First-principles data

Task: estimate the r²SCAN+D3(BJ) result for N6 Ti1 Y5 (C2/m, #12).
Answer: electronic DOS in a window of about ±0.4 eV centered on the Fermi energy 0.171 states/eV per atom

Q: What does r²SCAN+SOC give for TiCoGe2 (P4/nmm)?
A: The electronic DOS in a window of about ±0.4 eV centered on the Fermi energy is 0.562 states/eV per atom.

Task: estimate the PBEsol result for Ni on the Cu site in rhombohedral LaCuO3 (site fraction 1/8).
Answer: electronic DOS in a window of about ±0.4 eV centered on the Fermi energy 0.273 states/eV per atom

Task: estimate the GFN1-xTB (tight binding) result for Mo3 Se7 Te1 Ti1 (P1, #1) (remark: doubtful: it relaxed to a cell whose proportions differ from the given one's by over 8%).
Answer: electronic DOS in a window of about ±0.4 eV centered on the Fermi energy 0.503 states/eV per atom

Task: estimate the SCAN+rVV10 result for MoAlB4 (Immm).
Answer: electronic DOS in a window of about ±0.4 eV centered on the Fermi energy 0.259 states/eV per atom

Task: estimate the optB88-vdW result for a neutral Se-site vacancy (site 4 of 5) in Se10 Sn4 Ta1 (P-3m1, #164) (45-site supercell) (remark: doubtful: the cells may differ in a second way, such as a distortion that only some of them made, so their differences needn't come from the stated change).
Answer: electronic DOS in a window of about ±0.4 eV centered on the Fermi energy 0.166 states/eV per atom

Task: estimate the PBEsol result for Al on the Mg site (site 1 of 3) in Ga6 Mg5 Zn1 (Immm, #71) (site fraction 1/15).
Answer: electronic DOS in a window of about ±0.4 eV centered on the Fermi energy 0.350 states/eV per atom

Task: estimate the vdW-DF-cx result for Zr8Zn3CdO2 (P1).
Answer: electronic DOS in a window of about ±0.4 eV centered on the Fermi energy 0.805 states/eV per atom